Compound & Symmetry & Case & Functional & Remark & Result \\
\hline
α-Ga2O3 & R-3c & interstitial Co & DD-RSH-CAM & a lower state may be missing; less sure for a partly filled d or f shell; the host's gap may be too wide; this method missed its lab check & (3+/2+) CTL above the VBM 2.07 eV; (3+/2+) CTL below the CBM 3.83 eV; (2+/1+) CTL above the VBM 5.51 eV; (2+/1+) CTL below the CBM 0.39 eV \\
dissociative attachment process e + SiF$_{2}$ClI → I⁻ + SiF$_{2}$Cl in the gas phase & - & - & CCSD(T)//ωB97X-D3(BJ) & not checked against measurements & thermochemical threshold at 0 K 0.33 eV \\
hydroxylated α-Al$_{2}$O$_{3}$(0001) surface (15.3 bridging OH nm⁻²) & - & reaction O-AlMe(OiPr)* + O3 → O-Al(OiPr)(OOOMe)* (oxidant's insertion; following O-H* + AlMe2(OiPr) → O-AlMe(OiPr)* + CH4; the grafted Al is bonded to one O and one OH of the surface), lateral cell area of 1.37 nm² & transition-state theory on rev-vdW-DF2//r2SCAN+rVV10 & not checked against measurements; a barrierless path may exist; a higher saddle may lie on the way; a lower path may exist; its electronic state is in doubt; one determinant describes ozone poorly; the saddle covers only a later part of the step; the saddle may be that of another motion & log10 of the rate constant in s⁻¹ from the start of the path at 100 °C 11.2; log10 of the rate constant in s⁻¹ from the start of the path at 200 °C 11.5; log10 of the rate constant in s⁻¹ from the start of the path at 300 °C 11.6; log10 of the rate constant in s⁻¹ from the start of the path at 400 °C 11.7 \\
the gas-phase dissociative ionization e⁻ + InOBr → InO⁺ (as loosely held pieces) + Br + 2 e⁻ & - & - & ωB97M-V//ωB97X-D3(BJ) & not checked against measurements & thermochemical threshold at 0 K 11.45 eV \\
a C dangling bond (backed by three C, a C on a Si site of the top layer) near the interface of SiO2 on the polar faces of 4H-SiC (model 4) & - & 0.9 Å into the 4H-SiC from interface 1, the Si face, (0001), of 4H-SiC against SiO2, total charge 0, reaction: C-H → bare C + H in a nearby bond & HSE06 & one path at one site in one model; this method missed its lab check & E$_{TS}$ − E$_{IS}$ 4.67 eV \\
Cu–Zr pair (neutral atoms, isolated) & - & lowest electronic state found, relative to the separated-atom limit & scalar-relativistic PBE0 & not checked against measurements & interatomic potential at 1.2 Å 44.48 eV; interatomic potential at 1.3 Å 27.71 eV; interatomic potential at 1.4 Å 17.17 eV; interatomic potential at 1.5 Å 10.53 eV; interatomic potential at 1.6 Å 6.314 eV; interatomic potential at 1.8 Å 1.797 eV \\
silanol-terminated SiO$_{2}$ (α-cristobalite, (101) face) with 4.9 single ≡Si–OH sites per nm² & - & C atom (in C6H16NSi; bonded to 3 H and C; one of 2 alike) of the adsorbed product of the step O-H* + SiMe3(NEt2) → O-SiMe2(NEt2)* + CH4, surface concentration Γ = 0.61 nm⁻² & r2SCAN ΔSCF on r2SCAN+rVV10 geometries & not checked against measurements; the product may have lower forms & core-level C 1s binding-energy shift (relative to C bonded to 3 H and C in gaseous SiMe3(NEt2)) 0.12 eV; initial-state part of the C 1s shift (relative to C bonded to 3 H and C in gaseous SiMe3(NEt2)) 0.72 eV; final-state (screening) part of the C 1s shift (relative to C bonded to 3 H and C in gaseous SiMe3(NEt2)) -0.60 eV \\
In-doped rocksalt Al$_{0.67}$Sc$_{0.33}$N with 12.5% of the cation sites substituted & - & cell and ions relaxed to zero stress, single Al$_{26}$Sc$_{16}$In$_{6}$N$_{48}$ SQS cell & r2SCAN & not checked against measurements & a-axis lattice parameter 4.305 Å \\
reaction TiBr4* → TiBr3* + Br* on Si-terminated C54-TiSi2(111) precovered with 8.8 Br per nm² & - & lateral cell area: 1.36 nm² & rev-vdW-DF2 & this method missed its lab check on clean surfaces' barriers; the layer has a lower arrangement that the search missed; the barrier may be too high, as the path starts above the reactants' lowest state; the surface itself rearranges; the layer rearranges into a higher form than its reference, and a lower one may exist; the search may have missed a lower arrangement of the layer; may include a further rebuilding of the surface; the layer is metastable; DFT didn't follow the whole path & saddle-point energy with respect to the gaseous reactant 2.22 eV \\
W/o-Hf$_{0.5}$Zr$_{0.5}$O$_{2}$/W stack in short circuit ((001)-oriented Pca2_1 film, (110)-oriented metal) & - & 8 cation planes thick, ordered alloy, bcc W strained to fit the film, abrupt single-domain model, polarization counted from cubic fluorite, with 1/2 N added for each outermost cation at its top interface, polarized away from the top interface, at the interface that the polarization points away from & r2SCAN+rVV10 & not checked against measurements & area-normalised count of contacts from film hafnium to electrode tungsten 12.6 per nm²; min. contact length (film Hf to electrode W) 3.05 Å; mean contact distance between the film's hafnium and the electrode's tungsten atoms 3.54 Å; area-normalised count of contacts from film zirconium to electrode tungsten 12.6 per nm²; min. contact length (film Zr to electrode W) 3.13 Å; mean contact distance between the film's zirconium and the electrode's tungsten atoms 3.52 Å \\
the reaction SiFN(CH3)2* → SiN(CH3)2* + F* on Si-terminated MnP-type RhSi(011) (axes b < a < c) & - & - & optB88-vdW//rev-vdW-DF2 & the same calculation in rev-vdW-DF2 missed its lab check & intrinsic activation energy of the surface step, from the adsorbed reactant 0.86 eV \\
H_i in a-In-Ga-Zn-O (In:Ga:Zn = 5:1:3) & - & sample #5 (168 atoms), Fermi level at the CBM, relative to ½H$_{2}$ & HSE06 & a learned potential made the glass; the activation energy is too high, to judge by measurements & E$_{f}$ + E$_{m}$ (lowest formation energy, long-range migration barrier), q = +1 0.02 eV \\